compound & symmetry & functional & result \\
\hline
MgCuPI & Pmm2 & GGA-PBE & modulus of rigidity (Hill average) 7.31 GPa; isotropic Young's modulus in the Voigt–Reuss–Hill (VRH) scheme 20.58 GPa; Poisson's ratio ν$_H$ in the Hill approximation 0.408 \\
MgZn$_5$O$_6$ & Cm & GGA-PBE & modulus of rigidity (Hill average) 42.39 GPa; isotropic Young's modulus in the Voigt–Reuss–Hill (VRH) scheme 114.4 GPa; Poisson's ratio ν$_H$ in the Hill approximation 0.349 \\
In4AsP3 & P-43m & GGA-PBEsol & modulus of rigidity (Hill average) 30.75 GPa; isotropic Young's modulus in the Voigt–Reuss–Hill (VRH) scheme 79.45 GPa; stiffness matrix element C11 90.27 GPa; stiffness matrix element C12 50.38 GPa; stiffness matrix element C44 41.10 GPa; Poisson's ratio ν$_H$ in the Hill approximation 0.292 \\
Co$_2$Cu & P$\bar{3}$m1 & SevenNet-0 (machine-learned potential) & modulus of rigidity (Hill average) 46.40 GPa; isotropic Young's modulus in the Voigt–Reuss–Hill (VRH) scheme 127.3 GPa; stiffness matrix element C11 248.0 GPa; stiffness matrix element C12 156.3 GPa; stiffness matrix element C13 101.3 GPa; stiffness matrix element C33 277.4 GPa \\